Within RPBE ΔSCF on r2SCAN+rVV10 geometries, a surface Ru atom (bonded to 6 Al and 4 Ru, and to S of the adsorbate; 0.1 Å above the adsorbate-free surface's top heavy atom; one of 2 alike) beside intact adsorbed BuSH on bare, unpassivated (110) RuAl (coverage 1.00 per nm²) (remark: its lab check passed, but had no case like this; at best metastable, as a reacted form is lower) is found to have a core-level Ru 3d5/2 binding-energy shift (relative to the substrate's own line) of 0.20 eV.